Q: What does MACE-MPA-0 (machine-learned potential) give for Sr₂Ag₂AsPO₈ (Amm2, No. 38)?
A: The highest Gamma-point phonon wavenumber of the calculated cell is 947.6 cm-1.

Q: What does PBEsol give for intermetallic NbAl₅ (R-3c, No. 167) (remark: without LO-TO splitting)?
A: The highest optical phonon frequency at Γ is 382 cm-1.

Q: What does OFR2 give for intermetallic MgScCu₂ (Fm-3m, No. 225) (+2% isotropic strain within the (111) plane)?
A: The density of states within about 0.2 eV of the Fermi energy is 0.668 states/eV per atom, the mean Fermi speed is 5.051 10⁵ m/s, the strain energy per atom is 6.242 meV atom⁻¹ and the average in-plane stress (tensile positive) is 3.562 GPa.

Q: What does PBEsol give for NaLi3Sr2S4 (Cm)?
A: The directionally averaged hole effective mass (harmonic mean) is 0.711 m₀, the G_Hill is 27.25 GPa, the Hill-averaged Young's modulus is 67.74 GPa, the isotropic Poisson ratio (VRH) is 0.243 and the polycrystalline P-wave velocity is 5.412 km s⁻¹.

Q: What does LDA (VWN) give for intermetallic Zr₂Mo (C2/m, No. 12) (cell parameters taken from Ti₂Mo)?
A: The density of states within about 0.2 eV of the Fermi energy is 1.155 states/eV per atom and the mean Fermi speed is 4.429 10⁵ m/s.

Q: What does r2SCAN give for Ni2CuTi (I4/mmm)?
A: The phonon resistivity ρph perpendicular to c at T = 300 K is 13.72 μΩ cm, the ρph(300 K) along c is 7.477 μΩ cm, the EPC constant λ is 0.168 and the electronic mean free path at T = 300 K is 11.79 nm.

Q: What does GFN1-xTB (tight binding) give for Al5P2As3 (I-4m2)?
A: The bulk modulus B0 is 69 GPa.

Q: What does HSE06 give for rubidium cesium gold phosphide (RbCs₄AuP₂) (R-3m, No. 166)?
A: The frequency of the lowest Γ-point optical mode (negative values denote imaginary frequencies) is 26.80 cm-1.

Task: estimate the GAM result for hafnium(IV) silicate (P6₃mc, No. 186) (cell parameters taken from TiSiO₄).
Answer: frequency of the lowest Γ-point optical mode (negative values denote imaginary frequencies) -204.8 cm-1

Q: What does HSE06 give for intermetallic Ti₂TaMo₃ (Cmmm, No. 65)?
A: The atomic volume is 15.9 Å³ per atom.

Task: estimate the WC result for intermetallic Nb₂Pt (I4/mcm, No. 140) ((001) biaxial strain, ε∥ = +1.6%, ε⊥ = 0).
Answer: density of states within about 0.2 eV of the Fermi energy 0.972 states/eV per atom

Task: estimate the SevenNet-l3i5 (machine-learned potential) result for intermetallic HfTiZn₄ (Pmmm, No. 47).
Answer: G_Hill 36.73 GPa, Hill-averaged Young's modulus 100.4 GPa, isotropic Poisson ratio (VRH) 0.367, polycrystalline P-wave velocity 4.576 km s⁻¹, transverse sound velocity vt of the polycrystalline aggregate 2.100 km s⁻¹ and Debye temperature from elastic constants 278.4 K

Q: What does r2SCAN give for intermetallic Rh₂PdZn₃ (P4/mmm, No. 123) ((100) biaxial strain, ε∥ = +1%, ε⊥ = 0) (remark: without LO-TO splitting)?
A: The highest optical phonon frequency at Γ is 217 cm-1.

Task: estimate the optB86b-vdW result for Ti₄SnC₂Se (P-6m2, No. 187) (cell parameters taken from Zr₄SnC₂Se).
Answer: density of states within about 0.2 eV of the Fermi energy 0.572 states/eV per atom

Task: estimate the LAK result for Ga₂AlB₂P₅ (R3m, No. 160).
Answer: calculated Eg 1.33 eV

Q: What does r2SCAN give for Rb2ZnGeSe4 (I-42m) (-1% biaxial strain in the (100) plane)?
A: The c lattice constant is 6.557 Å, the ρ is 4.621 g/cm^3, the average distance from each atom to its closest neighbor is 2.621 Å, the minimum first-shell coordination distance d_min of Zn is 2.504 Å, the longest center-to-vertex distance in the Zn coordination polyhedron is 2.504 Å and the relative change in the (100) interplanar spacing is 0.562 %.